DFT results

Calculations on a neutral Vac_Al center (site 3 of 4) in trigonal NbMoCoAl9 (#149) (36-atom supercell, elemental reference states) with PBEsol yield a formation energy E_f of 1.66 eV. Calculations on a neutral In_Ga center (site 2 of 2) in triclinic In3Ga2Al2As7 (#1) (28-atom supercell, elemental reference states) with r²SCAN+rVV10 yield a formation energy E_f of 0.17 eV. Calculations on a neutral B_i center in rhombohedral HfTiN2 (#160) (28-atom supercell, elemental reference states) with r²SCAN yield a formation energy E_f of 1.68 eV. With vdW-DF2, we obtain for a neutral Vac_Pb center (site 2 of 4) in tetragonal Pb7SeTe6 (#139) (28-atom supercell, elemental reference states) (remark: doubtful: it includes the strain energy of another functional's geometry) a formation energy E_f of 1.80 eV. Calculations on a neutral Se_S center in trigonal Mo2SSe3 (#156) (24-atom supercell, elemental reference states) with r²SCAN+D3(BJ) yield a formation energy E_f of 0.40 eV. Calculations on a neutral Vac_Ta center (site 2 of 2) in tetragonal Ta5NbRh2 (#115) (32-atom supercell, elemental reference states) with PBEsol yield a formation energy E_f of 3.35 eV. With MACE-MPA-0 (machine-learned potential), we obtain for a neutral Li_i center in zincblende MgS (magnesium-rich, 54 atoms/cell) a formation energy E_f of -0.65 eV. With HSE06, we obtain for a neutral P_S center in rhombohedral Zr4P3S (#166) (32-atom supercell, elemental reference states) (remark: doubtful: it includes the strain energy of another functional's geometry) a formation energy E_f of 0.07 eV. With HSE06, we obtain for a neutral Vac_Ca center in hexagonal Ca3ZnAl3Ge2 (#189) (27-atom supercell, elemental reference states) (remark: doubtful: it includes the strain energy of another functional's geometry) a formation energy E_f of 2.34 eV. Calculations on a neutral H interstitial in α-cristobalite GeO2 (P41212) (24-atom cell, O-rich) with revTPSS (remark: doubtful: it includes the strain energy of another functional's geometry) yield a formation energy E_f of 1.74 eV. Calculations on a neutral Sr_i center in tetragonal Sr2Pd4SnSb3 (#115) (30-atom supercell, elemental reference states) with HSE06 (remark: doubtful: it includes the strain energy of another functional's geometry) yield a formation energy E_f of 2.22 eV. With PBEsol, we obtain for a neutral Ca vacancy in Ca2RhAl3 (P63/mmc) (36-atom cell, from the pure elements) a formation energy E_f of 2.29 eV. Calculations on a neutral Ti vacancy in Ti2CdC (P63/mmc) (32-atom cell, from the pure elements) with r²SCAN yield a formation energy E_f of 4.48 eV. Calculations on a neutral S_Se center (site 1 of 2) in monoclinic Pb7S4Se3 (#12) (42-atom supercell, elemental reference states) with r²SCAN yield a formation energy E_f of -0.01 eV. Calculations on a neutral Vac_Ir center in orthorhombic Cs2IrOCl5 (#63) (36-atom supercell, elemental reference states) with PBEsol yield a formation energy E_f of 4.86 eV. With LDA, we obtain for a neutral Hf_In center (next to 4 Hf, 2 In and 6 Ti) in monoclinic Hf2Ti4In3 (#12) (27-atom supercell, elemental reference states) (remark: doubtful: it includes the strain energy of another functional's geometry) a formation energy E_f of 0.77 eV.